r2SCAN meta-GGA run on CaMg₂(PO₄)₂ (P3̄, trigonal), T = 600 K finished: wavenumber below which modes carry 50% of the heat in a polycrystal with 100 nm grains = 93 cm^-1, wavenumber below which modes carry 90% of the heat in a polycrystal with 100 nm grains = 419 cm^-1
r2SCAN meta-GGA run on Dy on AlGaAs2(001) finished: areal energy density of the interface = -2.92 J/m2
r2SCAN meta-GGA run on K₂PaPuO₆ (P4/mmm, tetragonal) finished: nearest-neighbour bond length d(Pu–O) = 2.12 Å, nearest-neighbour bond length d(Pa–O) = 2.16 Å, nearest-neighbour bond length d(K–O) = 2.99 Å
r2SCAN+SOC run on TaMn₂Pd₉ (P4/mmm, tetragonal) finished: MAE per unit volume = -0.39 MJ/m³, magnetic anisotropy energy (MAE) = -0.22 meV per magnetic atom
r2SCAN shifted to the HSE06 gap run on KGdCuO₃ (C2/m, monoclinic) finished: Abbe number = 12
HSE06+SOC run on alpha-Al₄SiC₄ finished: 900 K thermoelectric power (TEP) without doping = -787 μV K⁻¹
r2SCAN meta-GGA run on EuOs₂P₂ (I4/mmm, tetragonal), 189Os Mössbauer spectrum finished: electric quadrupole interaction parameter eQV_zz for osmium = 13.72 mm/s, V_zz at the Os nucleus = 19.3 ×10²¹ V/m², EFG asymmetry parameter η at the Os site = 0.00
r2SCAN+SOC run on CoNi₃Pd (P2₁/m, monoclinic) finished: μ_orb of Co (spins ∥ [1 0 −0.55]) = 0.085 μB, μ_orb of Pd (spins ∥ [1 0 −0.55]) = 0.022 μB, μ_orb of Co (spins ∥ [0.97 0 1]) = 0.083 μB, μ_orb of Pd (spins ∥ [0.97 0 1]) = 0.024 μB